Simulation summary

In2SSe [P-3m1] / LDA / incompressibility 33 GPa
FeB-type SiZr, O_i^0, 32-atom simulation cell / PBEsol / density of states within about 0.4 eV of the Fermi energy 0.348 states/eV per atom
CaRuO3 [Pnma], (100) surface, 5.5 Å film / PBEsol / calculated energy gap 0.00 eV; vs lab value: bulk CaRuO3 (Pnma): band gap 0 eV (a metal, no gap)
CdSSeZn [P3m1], V_Se^0 (next to 4 Cd), 32-atom simulation cell, with respect to the elemental phases / PET-OMat-S (machine-learned potential) / formation enthalpy 2.05 eV